- wurtzite gallium nitride, Ga_{i}–In_{Ga} complex, charge +3, atom: In with 4 N at 2.09 to 2.19 Å, part of the defect: r²SCAN QTAIM atomic charge of In in the ground state 1.57 e
- InP(110) (clean surface), surface In atom (bonded to 3 P, and to O of the adsorbate; 0.3 Å below the adsorbate-free surface's top heavy atom) beside reacted RuO4 (split into O3Ru (on In and P) and O (on In and P)), adsorption density 0.68 nm⁻²: r2SCAN on r2SCAN+rVV10 geometries (remark: other products may be lower) atoms-in-molecules (AIM) charge on In in the ground state 1.02 e, q_Bader(In) with the core hole (hole charge included) 1.19 e